Calculated properties

1. PbSn5Se6 (space group C2/m), (010) surface, 12.7 Å film: BEEF-vdW computed band-gap energy 0.73 eV
2. AsIn₆Sb₅ (space group Amm2, orthorhombic), (010) facet, 8.9 Å film: EV93 computed band-gap energy 0.00 eV